We ran r²SCAN+rVV10 on CsTlSn2S3 (C2) (temperature: 300) and found that its lattice thermal conductivity along the c axis at 300 K (BTE, r2SCAN) is 0.61 W m⁻¹ K⁻¹.
We ran r2SCAN on CaAs2O6 (P6_3/mcm) (temperature: 300) and found that its lattice thermal conductivity along the c axis at 300 K (BTE, r2SCAN) is 8.33 W m⁻¹ K⁻¹.